crystal, symmetry, case, functional, remark, result
HfZrO4, Pc, "Ta on Hf's site next to a vacancy of O, polar orthorhombic phase, Hf and Zr in alternate (001) planes, charge +3, on the O site with 2 Hf at 2.13 to 2.25 Å and 2 Zr at 2.13 to 2.26 Å, atom: O with 1 Ta at 1.90 Å, 1 Hf at 2.28 Å and 1 Zr at 2.28 Å, 1.9 Å from the defect", HSE06 ΔSCF on r²SCAN geometries, such values missed their lab check, oxygen 1s core-electron binding energy minus its value at the same site in the defect-free lattice 1.09 eV; O 1s BE shift referenced to the mean over O sites in the pristine host 0.85 eV
Al₂O₃/4H-SiC(0001) interface, -, O atom (bonded to 1 C at 1.44 Å and 1 Al at 1.74 Å with an angle of 139°; 2.5 Å from the defect's centre; 0.5 Å into the amorphous Al2O3 from the interface at the C face (000-1) of 4H-SiC) at an O vacancy (charge -2; 1.8 Å into the amorphous Al2O3 from the interface at the C face (000-1) of 4H-SiC) in a stack, HSE06 ΔSCF, atoms' shifts narrowly missed their lab check; one small model of the interface, O 1s chemical shift from the average binding energy in the bulk-like region of the amorphous Al₂O₃ in the absence of the defect -1.31 eV
amorphous 2:3:1 indium-gallium-zinc oxide, -, "O atom (of a hydroxyl; neighbours Ga at 1.90 Å (which has 4 O), In at 2.24 Å (6 O), In at 2.57 Å (4 O); H at 0.989 Å; 0.99 Å from the defect) at interstitial H (charge -1; as a hydroxyl; nearest metals Ga at 2.4 Å, Ga at 2.8 Å, Zn at 2.8 Å, In at 2.9 Å and In at 3.1 Å)", r²SCAN ΔSCF, "a learned potential made the glass; it may ionize in a larger cell; metals trap two of the electrons, and in HSE06 such forms are almost never as stable as charge +1; includes a lasting rearrangement of the glass; without the cell's charged background, about 0.2 eV higher per unit of positive charge", XPS chemical shift ΔEb of the O 1s level relative to its mean in the defect-free film 1.57 eV
"fluorinated monoclinic HfO2(001), with 7.6 bridging F per nm²", -, "O atom (bonded to C, and to Hf of the surface) of intact adsorbed acetic acid, coverage 0.95 per nm²", r²SCAN ΔSCF on r²SCAN+rVV10 geometries, "not checked against measurements; one of several forms of this termination; the surface is metastable, as it has a lower form", O 1s binding energy minus that of O bonded to C in gaseous AcOH 0.22 eV; initial-state term of ΔEB(O 1s) relative to O attached to C in AcOH gas 1.77 eV; final-state term of ΔBE(O 1s) vs. gas-phase AcOH (reference O bonded to C) -1.55 eV
amorphous Ga-Zn mixed oxide with a molar Ga-to-Zn ratio of 1:5, -, "O atom (neighbours Ga at 2.03 Å (which has 5 O), Zn at 2.03 Å (4 O), Zn at 2.07 Å (4 O), Zn at 2.12 Å (4 O)), defect-free, quenched sample 6", r²SCAN ΔSCF, not checked against measurements; a learned potential made the glass, XPS chemical shift ΔEb of the O 1s level relative to its mean in the defect-free film -0.03 eV
amorphous In-Ga-Zn oxide (In:Ga:Zn = 1:4:1), -, "O atom (neighbours Ga at 1.84 Å (which has 4 O), Ga at 1.89 Å (4 O), Zn at 1.96 Å (4 O)), defect-free, quenched sample 7", LAK ΔSCF on r²SCAN geometries, not checked against measurements; a learned potential made the glass, XPS chemical shift ΔEb of the O 1s level relative to its mean in the defect-free film 0.16 eV
glassy Ga₂O₃, -, "O atom (neighbours Ga at 1.83 Å (which has 4 O), Ga at 1.89 Å (4 O), Ga at 1.98 Å (5 O); 2.41 Å from the defect) at interstitial H (charge -1; as H on metal; nearest metals Ga at 1.6 Å, Ga at 1.8 Å, Ga at 3.3 Å, Ga at 3.3 Å and Ga at 3.4 Å)", LAK ΔSCF on r²SCAN geometries, "not checked against measurements; a learned potential made the glass; usually not the lowest form at this charge; without the cell's charged background, about 0.2 eV higher per unit of positive charge", XPS chemical shift ΔEb of the O 1s level relative to its mean in the defect-free film -0.36 eV
hexagonal germania, -, "fluorine–vacancy defect pair (F_O–v_Ge), charge -3, atom: O with 2 Ge at 1.75 to 1.90 Å, part of the defect", r²SCAN ΔSCF, such values missed their lab check; an unsure alignment, O 1s core-electron binding energy shift (ΔCEBE) relative to the pristine lattice -2.90 eV; initial-state term of ΔEB(O 1s) (defective minus perfect crystal) -2.67 eV
amorphous In-Ga-Zn oxide (In:Ga:Zn = 2:1:3), -, "O atom (neighbours Zn at 1.98 Å (which has 4 O), Ga at 2.00 Å (5 O), Zn at 2.05 Å (4 O), In at 2.28 Å (6 O)), defect-free, quenched sample 6", HSE06 ΔSCF on r²SCAN geometries, not checked against measurements; a learned potential made the glass, XPS chemical shift ΔEb of the O 1s level relative to its mean in the defect-free film 0.39 eV
HfO₂/SiO₂/Si₀.₇₅Ge₀.₂₅(001) (channel strained to Si), -, O atom (bonded to 2 Si at 1.66 to 1.67 Å with an angle of 166°; 3.3 Å from the defect's centre; 2.8 Å into the amorphous SiO2 from the Si0.75Ge0.25/SiO2 interface at the channel's lower face) at a Si dangling bond (backed by two Ge and one Si) with Sb in place of the Si (charge 0; 0.2 Å into the Si0.75Ge0.25 from the Si0.75Ge0.25/SiO2 interface at the channel's lower face) in a stack, HSE06 ΔSCF, atoms' shifts narrowly missed their lab check; one small model of the interface; the alloy is an ordered stand-in, O 1s core-level shift relative to the mean binding energy inside the defect-free amorphous SiO₂ on the channel's upper face 0.37 eV
"La₂O₃(0001) (hexagonal phase, clean surface)", -, "surface O atom (bonded to O and 3 La; 1.4 Å below the adsorbate-free surface's top heavy atom) beside reacted ClF3 (split into ClF (on La) and 2 × F (on La)), coverage 0.83 per nm²", HSE06 ΔSCF on r²SCAN+rVV10 geometries, "its lab check passed, but had no case like this; the substrate's O line converged slowly; other products may be lower; a little less sure, as it converged slowly", O 1s relative binding energy (substrate line set to zero) 3.16 eV
amorphous ZrO₂ on an amorphous Al₂O₃ substrate, -, "O atom (bonded to 1 H at 1.01 Å, 1 Al at 1.82 Å and 1 Zr at 2.41 Å; bonded to the added H; 1.0 Å into the amorphous Al2O3 from the interface) at interstitial H (charge +1; 1.8 Å into the amorphous Al2O3 from the interface) in a stack", PBEsol ΔSCF on HSE06 geometries, atoms' shifts narrowly missed their lab check; one small model of the interface, "O 1s BE shift vs. the same atom without the defect 1.46 eV; O 1s core-level shift in the initial-state approximation, with respect to the same atom in the absence of the defect 1.00 eV; final-state relaxation contribution to the O 1s BE shift vs. the same atom with no defect 0.46 eV"